CsK3Se (Pm-3m)
functional: DFT-PBE
atomic volume: 59.0 A^3/atom

layered perovskite KLaTiO4
functional: DFT-r2SCAN
bulk modulus K: 103 GPa

KAgZnO2 (Cmcm)
functional: DFT-HSE06
total magnetic moment per atom: 0.00 μB/atom

Li2Rh3 (Pnma)
functional: r2SCAN+rVV10
atomic volume: 13.5 A^3/atom

NaAu2P (I41/amd)
functional: r2SCAN+rVV10
ΔEf: -0.33 eV/atom

NbBr4 (I4122), no spin
functional: r2SCAN+rVV10
density: 4.84 g/cm3
atomization energy per atom: 3.54 eV/atom
measured: NbBr4 (phase not stated): density 4.72 g/cm³

Cs2AgSbCl6 (P4/mmm)
functional: r2SCAN+rVV10
ΔEf: -1.56 eV/atom

disulfur dibromide (S2Br2) (Aea2)
functional: r2SCAN+rVV10
ΔEf: -0.05 eV/atom